First-principles data

Compound  Space group  Case  Theory  Remark  Result
orthorhombic Mo2C  Pbcn, #60  In_C  optB86b-vdW on r2SCAN geometries  not checked against measurements  solution energy (against bulk In and diamond) 7.67 eV
trigonal Nb2N  P-31m, #162  Ti_Nb, rich limits from the elemental reference phases or the onset of spontaneous vacancy formation, neglecting secondary compound phases  RPBE on r2SCAN geometries  not checked against measurements  solution energy (Nb-rich, Ti from bulk Ti) -0.68 eV; solution energy (N-rich, Ti from bulk Ti) -1.90 eV
hexagonal Ti3SiC2  P6_3/mmc, #194  Sn_Si  PBEsol on r2SCAN geometries  not checked against measurements  solution energy (against bulk Sn and bulk Si) 0.56 eV
amorphous As2Se3  -  one Ar atom, at one cell's lowest site, centred 2.85 Å from the nearest atom of the undisturbed glass, closest contact Ar to As 3.40 Å  PBE0-D3(BJ) on r2SCAN+rVV10 geometries  not checked against measurements; a learned potential made the glass  solution energy (from the free gas, negative if bound) -0.08 eV
Rh interstitial in a-Si4O5N2  -  charge state -1, EF at midgap, averaged over the lowest-energy site of each cell  PBEsol on r2SCAN geometries  not checked against measurements; a learned potential made the glass  solution energy (against bulk Rh) 2.39 eV; solution energy (against a free Rh atom) -4.29 eV
an extra Re atom in amorphous Ta50C25N25  -  relaxed from the largest voids, mean over sites  RPBE on r2SCAN geometries  not checked against measurements; a learned potential made the glass; the glass settled further at some sites  solution energy (against bulk Re) 0.78 eV
RhAl  Pm-3m  Zr on Al's site  PBEsol on r2SCAN geometries  not checked against measurements  solution energy (against bulk Zr and bulk Al) 0.98 eV
glassy GeSe2  -  one Kr atom, energetically preferred site in one glass model, centered 3.64 Å from the nearest atom of the unperturbed network, closest approach Kr–Se at 3.75 Å  PBE0-D3(BJ) on r2SCAN+rVV10 geometries  not checked against measurements; a learned potential made the glass  solution energy (from the free gas, negative if bound) -0.30 eV
tetragonal WSi2  I4/mmm, #139  Ge_Si  r2SCAN  not checked against measurements; may not be converged with the cell's size  solution energy (against bulk Ge and bulk Si) 0.80 eV
hexagonal TaSi2  P6_222, #180  Fe_Si  optB86b-vdW on r2SCAN geometries  not checked against measurements  solution energy (against bulk Fe and bulk Si) 1.14 eV
an extra Co atom in amorphous ZrSiO4  -  charge +1, Fermi level at mid-gap, mean over cells' lowest sites  r2SCAN+rVV10 on r2SCAN geometries  not checked against measurements; a learned potential made the glass  solution energy (against bulk Co) 0.65 eV; solution energy (against a free Co atom) -4.24 eV
cubic RuAl  Pm-3m, #221  Cr_Al, rich limits from the elemental reference phases or the onset of spontaneous vacancy formation, neglecting secondary compound phases  RPBE on r2SCAN geometries  not checked against measurements  solution energy (Ru-rich, Cr from bulk Cr) -0.11 eV; solution energy (Al-rich, Cr from bulk Cr) 1.16 eV